Computed values

Q: What does optB88-vdW//rev-vdW-DF2 give for the reaction CH3C(CH)CH3* → CH3C(C)CH3* + H* on Ni(111) (remark: not checked against measurements)?
A: The reaction energy at infinite separation of the adsorbed species is -0.42 eV.

Task: estimate the DFT-HSE06 result for chlorine adatom on free-standing single-layer 1T-ZrSe2 (remark: such values missed their lab check).
Answer: (1-/1+) level relative to the valence band maximum 0.32 eV, (1-/1+) level's depth below the conduction band minimum 0.89 eV and (+1/-1) charge transition level relative to the vacuum level -5.86 eV

Task: estimate the r2SCAN-D4//ωB97X-D3(BJ) result for the reactant-side complex on the gas-phase potential energy surface for MoO2Br2 + Si(NH2)(OSiH3)3 → MoO(NHSi(OSiH3)3)(OH)Br2 (singlet; second reactant: a molecular model of an amino group on oxide; surface modeled: silicon oxynitride) (remark: not checked against measurements).
Answer: enthalpy at 298 K with respect to the infinitely separated reactants -64.5 kJ/mol

Q: What does B3LYP-D4/C-PCM with 12 explicit outer waters give for [MoF(OH)(H2O)4]+ in aqueous media (octahedral, quartet)?
A: The mean Mo–F bond distance is 2.008 Å, the mean Mo–O(hydroxido) bond length is 2.067 Å, the mean Mo–O(aqua) distance is 2.185 Å, the number of H-bonds donated by the solute to the outer waters is 9 and the number of hydrogen bonds accepted from outer-sphere water molecules is 5.

Q: What does r2SCAN-D4//ωB97X-D3(BJ) give for gaseous AlCl3(NCMe) (name: (acetonitrile)trichloroaluminium) (remark: not checked against measurements)?
A: The vertical IP is 9.81 eV, the adiabatic ionisation energy is 9.60 eV, the electron affinity at the fixed neutral geometry is 0.19 eV, the EA (adiabatic) is 1.39 eV and the VDE of the anion is 2.98 eV.

Task: estimate the DFT-r2SCAN result for interstitial Fe in wurtzite ZnO (space group P63mc).
Answer: iron Bader net charge at a total defect charge of +3 1.68 e, iron Bader net charge at a total defect charge of +2 1.28 e and iron Bader net charge at a total defect charge of +1 0.85 e

Task: estimate the DFT-HSE06 result for Sb on Ti's site in tetragonal PbTiO3 (space group P4mm) (remark: the host's gap is unsure; this method missed its lab check).
Answer: (1-/1+) level relative to the valence band maximum 2.36 eV and (1-/1+) level's depth below the conduction band minimum 0.79 eV

Q: What does transition-state theory on rev-vdW-DF2//r2SCAN+rVV10 give for the reaction Mo(C6H6)2 → Mo(C6H6)* + C6H6 on hydroxylated monoclinic ZrO2(-111) facet bearing 4.5 bridging OH groups per square nanometer (1.33 nm² cell, gas at 10 Pa) (remark: this method missed its lab check on sticking probabilities; a lower path may exist; a structure isn't fully relaxed; from a constrained structure, not a true saddle; with estimated vibrations)?
A: The log10 of the fraction of impinging molecules that react at 250 °C is -19.6.

Task: estimate the PBE0-D3(BJ) result for the gas-phase reaction InCl(NMe2)2 → InCl(NMe2) + NMe2 (remark: a structure keeps a stray imaginary mode).
Answer: In-L bond length in the reactant (L = leaving ligand, bound through N) 1.996 Å, total Wiberg-Mayer bond order to the dissociating ligand 0.91, relaxed force constant of the breaking bond 315 N/m, net Bader charge on the leaving group in the reactant -0.49 e and ΔE_elec for dissociation into unrelaxed fragments 229 kJ/mol

Q: What does optB88-vdW//rev-vdW-DF2 give for CH3C(O)CHC(CH2)O adsorbed on Mo(321) (remark: the same calculation in rev-vdW-DF2 missed its lab check)?
A: The formation energy taking CH4(g), H2O(g) and H2(g) as reference states is 2.00 eV.

Q: What does ωB97X-D3(BJ) give for gaseous HfH2Cl⁻ (singlet, anion of: chlorodihydridohafnium)?
A: The Hf Hirshfeld charge is -0.09 e, the q_Hirshfeld per H atom is -0.26 e and the Cl Hirshfeld charge is -0.38 e.

Q: What does transition-state theory on r2SCAN+rVV10 give for the reaction aniline → NHPh* + H* (by N-H scission, opening one of the surface's Si-N bonds) on amorphous Si3N4 with 4.3 NH2 and 4.3 NH per nm² (1.16 nm² cell, gas at 10 Pa) (remark: this method missed its lab check on sticking probabilities; its edge-sharing tetrahedra may be unusually reactive; one patch of a glass that a learned potential made; the slab has a lower form)?
A: The log kb (base 10, backward reaction, s⁻¹) at 250 °C is 0.0.